Computed values

* Ga2AlCrO6 in No. 146: r2SCAN+U electron DOS mass m_de 3.7 m₀, conduction band effective density of states N_c at 300 K 1.8e+20 cm⁻³, energy separation to the next conduction band of the same spin 0.11 eV, effective mass of a hole (m*_h) 7.1 m₀, effective hole mass for density of states calculations 8.6 m₀, effective density of states in the valence band at 300 K 6.4e+20 cm⁻³
* LiPaS3 in No. 12: r2SCAN+rVV10 electron DOS mass m_de 16 m₀, conduction band effective density of states N_c at 300 K 1.6e+21 cm⁻³, ΔE to next CB 0.00 eV, effective mass of a hole (m*_h) 1.7 m₀, effective hole mass for density of states calculations 2.4 m₀, effective density of states in the valence band at 300 K 9.3e+19 cm⁻³
* CsGdTe4 in No. 125: r2SCAN+rVV10 electron DOS mass m_de 2.1 m₀, conduction band effective density of states N_c at 300 K 7.4e+19 cm⁻³, energy separation to the next conduction band of the same spin 0.00 eV, effective mass of a hole (m*_h) 0.47 m₀, effective hole mass for density of states calculations 1.1 m₀, effective density of states in the valence band at 300 K 2.9e+19 cm⁻³
* Na3Li2AgCl6 in No. 12: r2SCAN meta-GGA electron DOS mass m_de 0.46 m₀, conduction band effective density of states N_c at 300 K 7.8e+18 cm⁻³, ΔE to next CB 1.92 eV, effective mass of a hole (m*_h) 4.8 m₀, effective hole mass for density of states calculations 6.3 m₀, effective density of states in the valence band at 300 K 3.9e+20 cm⁻³
* HgBrCl in No. 11: r2SCAN+rVV10 electron DOS mass m_de 0.43 m₀, conduction band effective density of states N_c at 300 K 7.2e+18 cm⁻³, ΔE to next CB 0.52 eV, effective mass of a hole (m*_h) 1.9 m₀, effective hole mass for density of states calculations 2.1 m₀, effective density of states in the valence band at 300 K 7.6e+19 cm⁻³
* ZnCr2Se4 in No. 227: r2SCAN meta-GGA electron DOS mass m_de 0.16 m₀, conduction band effective density of states N_c at 300 K 1.6e+18 cm⁻³, energy separation to the next conduction band of the same spin 0.79 eV, absolute energy difference between the majority- and minority-spin conduction band edges 0.24 eV, effective mass of a hole (m*_h) 2.6 m₀, effective hole mass for density of states calculations 3.7 m₀
* K2Be5As4 in No. 63: r2SCAN meta-GGA electron DOS mass m_de 0.48 m₀, conduction band effective density of states N_c at 300 K 8.3e+18 cm⁻³, ΔE to next CB 0.32 eV, effective mass of a hole (m*_h) 0.44 m₀, effective hole mass for density of states calculations 1.2 m₀, effective density of states in the valence band at 300 K 3.5e+19 cm⁻³
* Cu2CoGeSe4 in I-42m: r2SCAN meta-GGA electron DOS mass m_de 3.9 m₀, conduction band effective density of states N_c at 300 K 2e+20 cm⁻³, energy separation to the next conduction band of the same spin 0.20 eV, effective mass of a hole (m*_h) 1.0 m₀, effective hole mass for density of states calculations 3.1 m₀, effective density of states in the valence band at 300 K 1.4e+20 cm⁻³
* Li3Sm2DyS6 in C2/m: r2SCAN meta-GGA electron DOS mass m_de 1.2 m₀, conduction band effective density of states N_c at 300 K 3.2e+19 cm⁻³, ΔE to next CB 0.60 eV, effective mass of a hole (m*_h) 0.97 m₀, effective hole mass for density of states calculations 2.5 m₀, effective density of states in the valence band at 300 K 9.8e+19 cm⁻³
* RbAsSe2 in No. 15: r2SCAN+rVV10 electron DOS mass m_de 2.3 m₀, conduction band effective density of states N_c at 300 K 8.8e+19 cm⁻³, ΔE to next CB 0.00 eV, effective mass of a hole (m*_h) 2.2 m₀, effective hole mass for density of states calculations 3.3 m₀, effective density of states in the valence band at 300 K 1.5e+20 cm⁻³
* CsBaCrO4 in P21/m: r2SCAN+U electron DOS mass m_de 2.9 m₀, conduction band effective density of states N_c at 300 K 1.2e+20 cm⁻³, energy separation to the next conduction band of the same spin 0.09 eV, absolute energy difference between the majority- and minority-spin conduction band edges 0.78 eV, effective mass of a hole (m*_h) 9.3 m₀, effective hole mass for density of states calculations 6.0 m₀
* SmCuS2 in No. 14: r2SCAN meta-GGA electron DOS mass m_de 0.50 m₀, conduction band effective density of states N_c at 300 K 9e+18 cm⁻³, ΔE to next CB 0.88 eV, effective mass of a hole (m*_h) 0.74 m₀, effective hole mass for density of states calculations 0.96 m₀, effective density of states in the valence band at 300 K 2.4e+19 cm⁻³